DFT results

r²SCAN gives Sr3InO [Pm-3m] a net spin moment of 0.00 μB/atom.

r2SCAN+U gives a neutral vacancy on the O sublattice (V_O) in B8BiFe6O24Y [P2] a total magnetic moment change ΔM upon vacancy formation of 2 μB.

r2SCAN+rVV10 predicts that Cr2O6Te [P42/mnm] has a shear modulus G of 115 GPa and a Young modulus of 296 GPa.

r²SCAN gives the (110) surface of calcium platinum nitride (Ca2PtN2) [I4/mmm] an electron work function of 3.28 eV.

derived from HSE06, and from the study of doping limits (r2SCAN+rVV10, against HSE06's band edges) predicts that cadmium zinc tin arsenide (CdZnSn2As4) [I-4] has a Fermi energy range ΔE_F between the two doping limits of 1.09 eV.

r2SCAN+U+rVV10 gives the (100) surface of platinum vanadium oxide (PtVO4) [I41md] a surface energy per unit area of 1.19 J/m^2.

r²SCAN predicts that HfRh6Al5 [Cmmm] has a shear modulus G of 78 GPa and a Young modulus of 209 GPa.

r2SCAN+rVV10 predicts that FeCH3PO3·H2O [P21] has a shear modulus G of 10 GPa and a Young modulus of 27 GPa.

r2SCAN, against HSE06's band edges predicts that substitutional Sb on the Se site (Sb_Se) in O4SeTe [Ima2] has a donor ionization energy ΔE_D from the conduction band edge of 3.08 eV, an acceptor ionisation energy (E_A − E_V) of 1.11 eV and a trap depth of the deepest defect level, relative to the nearest band edge of 1.11 eV.

r2SCAN+rVV10 gives a Cd2P4SiSn(103) slab [I-4] (remark: may be polar) a surface energy per unit area of 0.97 J/m^2.

r²SCAN gives the (010) surface of hafnium titanium nitride (Hf2TiN2) [C2/m] a meta-GGA (r2SCAN) adsorption energy for *F of -2.624 eV.

r²SCAN predicts that the Ti-W compound TiW8 [R-3] (elements: metals) has a minimum site-exchange energy of two unlike atoms of -0.03 eV.

r2SCAN+rVV10 gives Ce5Zr3O16 [C222] a net spin moment of 0.00 μB/atom.

RPBE gives the (11-23) surface of hafnium oxide (Hf3O) [R-3c] (remark: on (11−23), with the saddle 2.62 eV below the gas) a dissociative adsorption barrier of gas-phase N2 (RPBE) of 0.00 eV.

r2SCAN+rVV10 predicts that the Ho-Fe-Bi compound Ho6FeBi2 [P-62m] has a bulk elastic modulus of 62 GPa.

r²SCAN predicts that C2SnTi3 MAX phase [P63/mmc] has a mean atomic volume of 13.3 Å3/atom.